First-principles data

W(CH3)6* → W(CH3)5* + CH3* on tetragonal WSi2(112) (Si-terminated) with 7.2 H/nm² preadsorbed, slab area 1.24 × 10⁻¹⁴ cm² per cell by rev-vdW-DF2 (remark: this method missed its lab check on clean surfaces' barriers; any barrier to entering the layer is left out) → E_a,app (from the gas-phase reactant) 0.12 eV
pristine Cu2O(111), O atom (bonded to H and C; donating 2 H bonds to O) of intact adsorbed acetylacetone (enol), adsorbate coverage of 0.81 per nm² by r2SCAN+rVV10 (remark: another termination may be more stable; the surface is metastable, as it has a lower form; includes a rearrangement of the slab) → O-H bond distance 1.00 Å, O-C bond distance 1.31 Å, shortest donated H···O hydrogen-bond length 1.73 Å, perpendicular height above the outermost heavy atom of the adsorbate-free substrate 2.5 Å